the gas-phase reaction ZnCl(NEtMe) → ZnHCl + MeN=CHMe was studied in ωB97M(2)//PBE0-D3(BJ) (remark: not checked against measurements), where its reaction enthalpy ΔHr at T = 298 K equals 80.2 kJ mol⁻¹.
Within PBEsol, a lone Au adatom on Au(111) strained biaxially by +1.5% (remark: the same calculation in r2SCAN+rVV10 missed its lab check on metal adatoms) is found to have an Ead, free-atom reference (negative for exothermic adsorption) of -2.995 eV.
Within ωB97M-V//ωB97X-D3(BJ), the ZrCl3⁺ + SiH3O dissociation channel of isolated ZrCl3(OSiH3)⁺ (remark: not checked against measurements) is found to have a dissociation energy D_0 of 2.66 eV.
Within r²SCAN+rVV10, antipolar orthorhombic (Pbca) Hf0.5Zr0.5O2 with Y on 6.25% of the cation sites, Ce on 3.12% of the cation sites and compensating vacancies on 1.56% of the O sites (stress-free, one quasi-random Zr15Hf14Y2CeO63 cell) is found to have a minimum pseudocubic lattice parameter of 5.046 angstrom, an intermediate edge length of the pseudocubic cell of 5.106 angstrom and a largest pseudocubic lattice parameter of 5.255 angstrom.
Within transition-state theory on optB88-vdW//r²SCAN+rVV10, the reaction N-H* + Ru(acac)3 → N-Ru(acac)2* + Hacac (Ru(acac)3 = tris(acetylacetonato)ruthenium) on a-Si3N4 surface bearing 4.3 NH2 groups and 4.3 NH groups per nm² (2.33 nm² supercell, gas pressure 10 Pa) (remark: r2SCAN+rVV10 missed its lab check on sticking probabilities; its edge-sharing tetrahedra may be unusually reactive; one patch of a glass that a learned potential made; the slab has a lower form) is found to have a log10 of the net rate per site in s⁻¹ at 150 °C, for this reaction in the absence of competing ones of -6.4, a log10 of the net rate per site in s⁻¹ at 250 °C, for this reaction in the absence of competing ones of -5.9, a log10 of the net rate per site in s⁻¹ at 350 °C, for this reaction in the absence of competing ones of -5.6 and a log10 of the net rate per site in s⁻¹ at 450 °C, for this reaction in the absence of competing ones of -5.3.
Within rev-vdW-DF2, substitutional Ru at the Co site 0.1 Å below the Co/Si-terminated CoSi(100) surface is found to have a perpendicular height of ruthenium measured from the outermost atoms of the clean surface of 0.15 angstrom, a displacement Δr of Ru from its nominal lattice site of 0.21 angstrom, a shortest d(Ru–Si) of 2.38 angstrom, a shortest d(Ru–Co) of 2.76 angstrom, a Ru Bader charge of -0.84 e and a max. host atom displacement of 0.08 angstrom.
Within B2GP-PLYP-D3(BJ)//ωB97X-D3(BJ), gaseous MgMe(NH2) (name: amido(methyl)magnesium) (remark: not checked against measurements; the ion is at best metastable) is found to have an AEA of 0.09 eV and a VDE of the anion of 0.54 eV.
Interstitial Ta in diamond cubic Si in Fd-3m (net spin 2 μB at charge +1 and 1 μB at charge 0) was studied in HSE06 + one-dimensional multiphonon theory (remark: the spin is unsure; from an extrapolated curve; other routes probably dominate; such values missed their lab check badly, and real capture can be far faster), where its direct multiphonon hole capture cross-section at 450 K, charge state 0 equals 9e-23 cm², its hole capture coefficient Cp at 300 K by direct multiphonon capture, initial charge state 0 equals 4.2e-17 cm³/s and its local Arrhenius activation energy of the cross-section for capturing a hole at charge 0, near 300 K equals 0.21 eV.